r²SCAN run on fcc Ir(111) under a thin melt-quenched TiN layer, layer of 45 atoms per nm², mean of 2 samples, 102 Å² surface cell (remark: a learned potential made the layer) finished: average Ir–Ti bond length between deposited atoms and the substrate = 2.87 Å